[r2SCAN ΔSCF on HSE06 geometries] a-Al2O3/(-201) β-Ga2O3 heterostructure, Al atom (bonded to 1 H at 1.69 Å and 3 O at 1.77 to 1.78 Å; bonded to the added H; 0.5 Å into the amorphous Al2O3 from the interface) at an O vacancy with added 2 H (charge +2; 0.6 Å into the amorphous Al2O3 from the interface) in a stack (remark: atoms' shifts narrowly missed their lab check; one small model of the interface; the glass has partly ordered; atoms move off their sites; the frozen core made Al's shifts 12% off in test molecules): Al 2p binding energy shift relative to the average inside the defect-free amorphous Al2O3 = 0.70 eV
[PW6B95-D3(BJ)//ωB97X-D3(BJ)] reactant complex of the gas-phase abstraction Rh(C2H4)2(acac) + F → Rh(CH3C(O)CHC(CH2)O)(C2H4)2 + HF, doublet; acac: acetylacetonate (remark: not checked against measurements): H_rel (298 K, separated reactants as zero) = -224.8 kJ mol⁻¹
[r2SCAN+rVV10] LaAlO3 (amorphous), reaction Al-O + CH3OH → Al-OCH3 + H-O of one molecule with one Al-O bond, attack on Al with 4 O ligands, at one bond of length 1.72 Å selected for a low TS, leaving O attached to 1 Al and 2 La at 103° and 143° relative to the bond (remark: barely checked against measurements; a learned potential made the glass; other bonds change too; probably about 0.2 eV too low, to judge by coupled cluster on molecules; the search is unsure in glasses with a metal; the attacked bond doesn't fully break; a higher saddle may lie on the way): transition state energy ETS (referenced to the free gas and pristine glass) = 0.65 eV
[DD-r2SCAN] ordered Hf0.5Zr0.5O2 (space group Pc), N atom occupying an O lattice site, at an O site coordinated by 2 Hf and 2 Zr (mean distance 2.19 Å), magnetic moment 1 μB in charge state 0 and 0 μB in charge state -1, metastable configuration in charge state 0 (remark: one charge is never the lowest (negative U); the host also self-traps holes; such values missed their lab check): Eem for hole capture at q = -1 (vertical, if radiative) = 0.77 eV, vertical optical transition energy for hole ionization at q = 0 = 3.27 eV